Simulation summary

* Ba3In2(PO4)4 (P2_1/c): DFT (r2SCAN) low-frequency dielectric constant 10.2
* SrCu2GeSe4 (Ama2): DFT (r2SCAN) (remark: signs depend on the cell's orientation) piezo constant e15 0.07 C/m2, piezo constant e24 -0.03 C/m2, piezo constant e31 0.23 C/m2, piezo constant e32 -0.26 C/m2, piezo constant e33 -0.04 C/m2
* CaAg2F8 (I422), at T = 300 K: DFT (r2SCAN) frequency below which phonons contribute 50% of κL in 100 nm grains 46 cm⁻¹, frequency below which phonons contribute 90% of κL in 100 nm grains 171 cm⁻¹
* Sr3Lu2O6 (I4/mmm), holes: HSE06 with spin–orbit coupling maximum PF/τ at 300 K with a Seebeck coefficient of at least 100 μV/K in magnitude 13 ×10¹⁰ W/(m K² s)
* RbInTe2 (I4/mcm), electrons: HSE06 with spin–orbit coupling maximum PF/τ at 300 K with a Seebeck coefficient of at least 100 μV/K in magnitude 3.3 ×10¹⁰ W/(m K² s), maximum PF/τ at 600 K with a Seebeck coefficient of at least 100 μV/K in magnitude 24 ×10¹⁰ W/(m K² s)
* Ba3Al2S6 (C2/c): r2SCAN+rVV10 mean phonon frequency ⟨ω⟩ for Ba atoms 83 cm⁻¹, mean phonon frequency ⟨ω⟩ for Al atoms 336 cm⁻¹, mean phonon frequency ⟨ω⟩ for S atoms 222 cm⁻¹
* La3AgSnS7 (P63): DFT (r2SCAN) low-frequency dielectric constant 16.5
* Sr2CuO2Cl2 (I4/mmm): DFT (r2SCAN) √⟨u_c²⟩ of Sr at 298 K 0.096 Å, rms thermal displacement of Sr atoms normal to the c axis at 298 K 0.080 Å, √⟨u_c²⟩ of Cu at 298 K 0.092 Å, rms thermal displacement of Cu atoms normal to the c axis at 298 K 0.064 Å, √⟨u_c²⟩ of O at 298 K 0.108 Å, rms thermal displacement of O atoms normal to the c axis at 298 K 0.078 Å